DFT-LDA gives PdZn in Pm$\bar{3}$m (lattice parameters set to AuZn values) (remark: without LO-TO splitting) an ω$_{max}$(Γ) of 151 cm⁻¹.
HSE06@PBE predicts that Rb$_{2}$PNO$_{6}$ in Pm has a calculated energy gap of 5.09 eV.
DFT (PBE) predicts that GdYO$_{2}$ in R3m (biaxially strained by -2% in the (0001) plane) has a length of lattice vector a of 3.701 Å, a cell parameter along the c axis of 18.77 Å, a mass density of 6.221 g cm⁻³, a mean nearest-neighbour distance of 2.268 Å, a shortest Gd–neighbor distance in the first coordination shell of 2.326 Å and a longest center-to-vertex distance in the Gd coordination polyhedron of 2.397 Å.
PBE+U+D3 gives AgCu$_{3}$OS in R3m (remark: without LO-TO splitting) an ω$_{max}$(Γ) of 579 cm⁻¹.
DFT (PBEsol) gives NaLaTa$_{2}$O$_{6}$ in P4/mmm (biaxially strained by -1% in the (110) plane) an average volume per atom of 12.7 Å3/atom.
rev-vdW-DF2 predicts that TiSSe in P6$_{3}$mc has a ΔE relative to the P$\bar{6}$m2 ordered structure (0% unlike pairs) of -18.54 meV per atom.
DFT (PBEsol) gives Nb$_{3}$ZrCN$_{3}$ in Pm (biaxially strained by -1.2% in the (001) plane) a longest center-to-vertex distance in the Zr coordination polyhedron of 2.268 Å and an out-of-plane strain normal to (001) of 0.650 %.
DFT (PBEsol) predicts that HfFe$_{2}$ in Fd$\bar{3}$m (ferromagnetic order) has a formation energy per atom of -0.37 eV/atom.
DFT (PBE) predicts that ordered Sn$_{0.2}$Si$_{0.3}$Ge$_{0.5}$ in R3m (biaxially strained by -2.25% in the (11$\bar{2}$0) plane) has a length of lattice vector a of 4.073 Å, a cell parameter along the c axis of 49.64 Å, a mass density of 4.701 g cm⁻³, a mean nearest-neighbour distance of 2.451 Å, a shortest Si–neighbor distance in the first coordination shell of 2.379 Å and a longest center-to-vertex distance in the Si coordination polyhedron of 2.488 Å.
BLYP gives IrNi3GeSi3 in Pm a formation energy per atom of -0.29 eV/atom.
PET-OMat-S (machine-learned potential) predicts that CrFe$_{3}$O$_{6}$ in R3 (biaxially strained by +2% in the (0001) plane) has an E$_{strain}$ of 9.209 meV per atom and an average in-plane normal stress (+ tensile, − compressive) of 6.919 GPa.
DFT (PBEsol) gives ordered Hf$_{0.5}$Zr$_{0.5}$O$_{2}$ in Cmmm (biaxially strained by -2% in the (001) plane) (remark: without LO-TO splitting) an ω$_{max}$(Γ) of 820 cm⁻¹.
DFT (PBEsol) predicts that ordered SrHf$_{0.5}$Ti$_{0.5}$O$_{3}$ in Pmm2 (uniaxial strain ∥ [010]: +1%) has a length of lattice vector a of 4.002 Å, a lattice parameter b of 8.012 Å, a cell parameter along the c axis of 4.046 Å, a mass density of 6.369 g cm⁻³, a mean nearest-neighbour distance of 2.091 Å and a shortest O–neighbor distance in the first coordination shell of 1.842 Å.
DFT (r2SCAN) predicts that titanium monofluoride in F$\bar{4}$3m (at 10 GPa) (remark: doubtful: it includes the strain energy of another functional's geometry) has an enthalpy with the P42/mmc phase taken as zero of 312.8 meV per atom.
DFT-LDA gives MgSnSeTe in P$\bar{6}$m2 a formation energy per atom of -0.37 eV/atom.
MACE-MPA-0 (machine-learned potential) gives Tl$_{2}$Ga$_{2}$SbBi$_{3}$ in Pm a formation energy per atom of 0.04 eV/atom.